Computed values

We ran r2SCAN on Sr₃Rh₄Ga₄ (space group I4̄3m, #217) and found that its ε_2^inter(0.5 eV) is 71, its ε_2^inter(0.75 eV) is 52, its ε_2^inter(1 eV) is 27, its ε_2^inter(1.25 eV) is 24, its ε_2^inter(1.5 eV) is 18 and its ε_2^inter(2 eV) is 13. We ran r2SCAN on Eu₂AuGe₃ (space group Fmmm, #69) and found that its ε_2^inter(0.5 eV) is 36, its ε_2^inter(0.75 eV) is 26, its ε_2^inter(1 eV) is 25, its ε_2^inter(1.25 eV) is 19, its ε_2^inter(1.5 eV) is 15 and its ε_2^inter(2 eV) is 18. When Re₂Al (space group I4/mmm, #139) is calculated with r2SCAN, the ε_2^inter(3 eV) is 30 and the ε_2^inter(5 eV) is 15. We ran r2SCAN on Sc₅Ni₂Pd (space group I4/mcm, #140) and found that its ε_2^inter(3 eV) is 12 and its ε_2^inter(5 eV) is 6.2. We ran r2SCAN on La₂Au₂Zn₁₅ (space group R3̄m, #166) and found that its ε_2^inter(0.5 eV) is 116, its ε_2^inter(0.75 eV) is 65, its ε_2^inter(1 eV) is 56, its ε_2^inter(1.25 eV) is 40, its ε_2^inter(1.5 eV) is 35 and its ε_2^inter(2 eV) is 27. When Mg₂Ni₃Zn (space group R3̄m, #166) is calculated with r2SCAN, the ε_2^inter(0.5 eV) is 65, the ε_2^inter(0.75 eV) is 62, the ε_2^inter(1 eV) is 45, the ε_2^inter(1.25 eV) is 32, the ε_2^inter(1.5 eV) is 24 and the ε_2^inter(2 eV) is 14. We ran r2SCAN on La₆CO₂N₃ (space group C2/m, #12) and found that its ε_2^inter(0.5 eV) is 5.4, its ε_2^inter(0.75 eV) is 2.5, its ε_2^inter(1 eV) is 4.8, its ε_2^inter(1.25 eV) is 4.9, its ε_2^inter(1.5 eV) is 4.0 and its ε_2^inter(2 eV) is 2.5. When BaNbS₃ (space group Pm3̄m, #221) is calculated with r2SCAN, the ε_2^inter(3 eV) is 13 and the ε_2^inter(5 eV) is 4.4. When SrPt₃Rh₄O₁₂ (space group Im3̄, #204) is calculated with r2SCAN, the ε_2^inter(0.5 eV) is 45, the ε_2^inter(0.75 eV) is 18, the ε_2^inter(1 eV) is 10, the ε_2^inter(1.25 eV) is 5.4, the ε_2^inter(1.5 eV) is 4.0 and the ε_2^inter(2 eV) is 5.2. We ran r2SCAN+rVV10 on ScTeS (space group Cmcm, #63) and found that its ε_2^inter(3 eV) is 6.0 and its ε_2^inter(5 eV) is 7.3. When Co₄RhIr (space group F4̄3m, #216) is calculated with r2SCAN, the ε_2^inter(0.5 eV) is 116, the ε_2^inter(0.75 eV) is 51, the ε_2^inter(1 eV) is 48, the ε_2^inter(1.25 eV) is 42, the ε_2^inter(1.5 eV) is 32 and the ε_2^inter(2 eV) is 21. When Sn3IrS8 (space group C2/m) is calculated with r2SCAN+rVV10, the ε_2^inter(3 eV) is 9.5 and the ε_2^inter(5 eV) is 8.6. When CaNi2Cu4 (space group I4/mmm) is calculated with r2SCAN, the ε_2^inter(3 eV) is 11 and the ε_2^inter(5 eV) is 5.8. We ran r2SCAN on Y₄Rh₇As₆ (space group Im3̄m, #229) and found that its ε_2^inter(3 eV) is 12 and its ε_2^inter(5 eV) is 11. When ZrTa₄S₈ (space group P6₃/mmc, #194) is calculated with r2SCAN, the ε_2^inter(3 eV) is 8.5 and the ε_2^inter(5 eV) is 8.6. When Ir₂PtZn₆ (space group P6/mmm, #191) is calculated with r2SCAN, the ε_2^inter(0.5 eV) is 58, the ε_2^inter(0.75 eV) is 33, the ε_2^inter(1 eV) is 27, the ε_2^inter(1.25 eV) is 25, the ε_2^inter(1.5 eV) is 18 and the ε_2^inter(2 eV) is 12. We ran r2SCAN on AuSnIrS3 (space group Cmcm) and found that its ε_2^inter(0.5 eV) is 16, its ε_2^inter(0.75 eV) is 6.2, its ε_2^inter(1 eV) is 5.0, its ε_2^inter(1.25 eV) is 6.4, its ε_2^inter(1.5 eV) is 7.2 and its ε_2^inter(2 eV) is 10. We ran r2SCAN on CaPdGa (space group P-62m) and found that its ε_2^inter(3 eV) is 7.6 and its ε_2^inter(5 eV) is 4.4. When GdPd2Al3 (space group P6/mmm) is calculated with r2SCAN, the ε_2^inter(3 eV) is 13 and the ε_2^inter(5 eV) is 8.7. When Sc2Au8Zn (space group Immm) is calculated with r2SCAN, the ε_2^inter(0.5 eV) is 65, the ε_2^inter(0.75 eV) is 43, the ε_2^inter(1 eV) is 35, the ε_2^inter(1.25 eV) is 33, the ε_2^inter(1.5 eV) is 26 and the ε_2^inter(2 eV) is 15. We ran r2SCAN on CaRhAlSi₂ (space group I4̄m2, #119) and found that its ε_2^inter(3 eV) is 13 and its ε_2^inter(5 eV) is 8.5. We ran r2SCAN on La6RuIr (space group R-3) and found that its ε_2^inter(0.5 eV) is 68, its ε_2^inter(0.75 eV) is 37, its ε_2^inter(1 eV) is 38, its ε_2^inter(1.25 eV) is 33, its ε_2^inter(1.5 eV) is 24 and its ε_2^inter(2 eV) is 17. When Mg₅RhCu₄ (space group P4/mmm, #123) is calculated with r2SCAN, the ε_2^inter(0.5 eV) is 122, the ε_2^inter(0.75 eV) is 52, the ε_2^inter(1 eV) is 35, the ε_2^inter(1.25 eV) is 24, the ε_2^inter(1.5 eV) is 19 and the ε_2^inter(2 eV) is 13. We ran r2SCAN on SrRh₂Ga₉ (space group P6/mmm, #191) and found that its ε_2^inter(3 eV) is 16 and its ε_2^inter(5 eV) is 7.4.